Ti2W4CN5 (P3m1), neutral Ti vacancy (next to 6 N), 48-atom cell
functional: r2SCAN
mean outward relaxation of the nearest neighbours around the defect: 0.057 Å
largest displacement magnitude among host-lattice atoms: 0.180 Å

Y2MnPt3Si4 (No. 115), neutral point defect Si_Pt (4-fold site), 30-atom supercell, elemental reference states
functional: r2SCAN+rVV10
E_form: 0.13 eV

Ni2Zn2Ge (P-3m1), (10-10) surface, 3.4 Å film
functional: r2SCAN+rVV10
density of states within about 0.2 eV of the Fermi energy: 0.546 states/eV per atom

SeS3 (No. 1)
functional: PBEsol+D3
remark: doubtful
harmonic average of the effective mass of holes over crystal directions: 0.287 m₀

Hg3Zn2Se5 (Cm), neutral Zn vacancy (site 1 of 2), 30-atom cell, from the pure elements
functional: PBEsol
remark: doubtful
E_form: 2.61 eV

L11 PtCu
functional: r2SCAN
a: 2.725 Å
c: 12.70 Å
lab value: a = 2.7, c = 12.9 Å (L1_1 (rhombohedral, ordered))

InGa2P2Sb(010) surface (No. 44), 10.3 Å thick film
functional: PBEsol
CBM depth below vacuum: 4.30 eV

Zr8Ni3Au (No. 21), point defect Pt_Ni (site 1 of 3), substituted fraction x = 1/9
functional: PBEsol
substitution energy E_sub: -1.39 eV

Ca2Ir2Al (Immm)
functional: r2SCAN
density of states within about 0.4 eV of the Fermi energy: 0.447 states/eV per atom

SrO2(010) surface (No. 71), 10.9 Å thick film
functional: PBEsol+D3(BJ)
remark: doubtful: it includes the strain energy of another functional's geometry
specific surface energy: 1.08 J/m^2

AgTl2CrCl6(010) surface (No. 12), 13.8 Å thick film
functional: mBEEF
CBM depth below vacuum: 5.32 eV

Y3CTe (No. 63)
functional: PET-MAD-S 1.6 (machine-learned potential)
average volume per atom: 23.5 A^3/atom

Ca3STe2 (P63/mmc), (10-10) surface, 7.3 Å film
functional: HSE06
remark: doubtful: the cells may differ in a second way, such as a distortion that only some of them made, so their differences needn't come from the stated change
specific surface energy: 0.77 J/m^2

CuSbF6 (No. 163), point defect Mg_Cu, substituted fraction x = 1/6
functional: r2SCAN
a: 5.150 Å
c: 9.694 Å
average bond length at the dopant site (6 nearest neighbors): 2.014 Å
relative change in volume per atom: -0.901 %

NbCo2 (No. 227), point defect Sc_Nb, substituted fraction x = 1/8
functional: HSE06
remark: doubtful
cell spin magnetic moment: 32.24 Bohr magnetons
maximum spin magnetic moment on a single atom: 2.212 Bohr magnetons

CaCo2SiP (No. 107), neutral point defect V_Si, 25 atoms per supercell
functional: PBEsol
density of states within about 0.4 eV of the Fermi energy: 0.611 states/eV per atom